Simulation summary

r²SCAN+rVV10 gives Cd2Sb4SiBr8 in No. 156 a theoretical density of 4.61 g cm⁻³, an energy relative to competing phases of 34 meV/atom and a cohesive energy of 2.72 eV per atom.